Simulation summary

At the ωB97X level, Cd2SiGeN4 (space group I-4) shows a volume of 12.4 Å³ per atom.
According to r2SCAN, PbSe2 (space group Pa-3) has a lowest optical phonon at the zone centre (negative if imaginary) of 17.73 cm⁻¹.
According to AM05, SrZn2F6 (space group C2/m) (remark: doubtful: it includes the strain energy of another functional's geometry) has a formation energy of -2.90 eV per atom.
According to PBEsol+D3(BJ), Rb2LiNaS2 (space group C2) (remark: doubtful: it includes the strain energy of another functional's geometry) has a formation energy of -1.07 eV per atom.
According to r2SCAN, SrBaSeSO8 (space group P3m1) ((10-10) plane strained biaxially by +1%) (remark: without LO-TO splitting) has a highest zone-center phonon of 1157 cm⁻¹.
At the PET-OMat-S (machine-learned potential) level, B5N4As (space group Imm2) shows a shear modulus (Hill average) of 272.1 GPa, a Young's modulus (Hill average) of 616.9 GPa, a Poisson's ratio (Hill average) of 0.134, a Vickers hardness (empirical estimate) of 41.08 GPa, a longitudinal speed of sound in a polycrystal of 12.30 km/s and a transverse speed of sound in a polycrystal of 8.001 km/s.
According to Stillinger-Weber (force field), ordered CdS0.25Se0.75 (space group R3m) has a volume of 26.9 Å³ per atom.
According to HSE12s, VTa2NbC4 (space group Cmmm) has a volume of 10.4 Å³ per atom.
At the PBEsol level, ZrLi2KCsSe4 (space group P2) shows a volume of 29.6 Å³ per atom.
At the BEEF-vdW level, Ca3As2 (space group P-3m1) (remark: doubtful: it relaxed to a cell whose proportions differ from the given one's by over 8%) shows a formation energy of -1.15 eV per atom.
According to PBEsol, CsPN2 (space group Fd-3m) has a static dielectric constant of 14.2.
According to r2SCAN+D3(BJ), Al2TeSe (space group R3m) has a hole mass (harmonic mean over directions) of 0.434 m_e.
At the optB86b-vdW level, AgCdI3 (space group C2/m) shows a calculated band gap of 1.51 eV.
According to HSE06, ZnInAsTe (space group R3m) has a volume of 28.8 Å³ per atom.
At the r2SCAN+rVV10 level, tetragonal perovskite PbBaO3 (+2% biaxial strain in (100), no Poisson relaxation) shows an energy relative to the unstrained cell of 10.62 meV/atom and a mean in-plane stress, positive in tension of 5.164 GPa.
At the PBEsol level, TaNbPdNi (space group P4mm) shows a lowest optical phonon at the zone centre (negative if imaginary) of 127.7 cm⁻¹, a resistivity from phonons at 300 K (in the basal plane) of 20.62 μΩ cm, a resistivity from phonons at 300 K (along c) of 25.20 μΩ cm, an electron-phonon coupling constant λ of 0.506 and an electrons' mean free path at 300 K of 7.209 nm.